DFT results

Compound, Symmetry, Case, experiment, Theory, Calculated bandgap [eV]
YSc₂GaN₄, P4/mmm, cell parameters taken from YSc₂InN₄, -, LDA, 0.16
wurtzite BeTe, -, (0001) plane strained biaxially by -1.2%, unstrained BeTe (F-43m): band gap 2.8 eV, GLLB-SC, 3.41
Na4BaS2Br2, P4/mmm, -, -, GW (G₀W₀@PBE), 3.86
ZrPtS₄, P2/m, (100) plane strained biaxially by +1.5%, -, rev-vdW-DF2, 0.56
Cs2ZrF4Br2, P4/mmm, "+2% uniaxial strain along [001], other dimensions held", -, LDA, 0.00
Na₃PaF₈, I4/mmm, [001] axis strained uniaxially by -1.2%, -, r2SCANh, 6.10
RbSbF₆, R-3, -, -, PBEsol, 5.10
Sc3PbB, Pm-3m, at 6 GPa, -, B3PW91, 0.00
Sn3GeSe4, -, sheet, -, r2SCAN, 1.23
Ti₂CO₂, I-4m2, 6 GPa, -, PBE, 0.80
CdZn₄S₄Se, R3m, applied [1-100]–[0001] shear of +4.5%, -, PBE, 0.67
Al₈Te₂Se₅S, -, nanosheet, -, HSE06@PBE, 2.47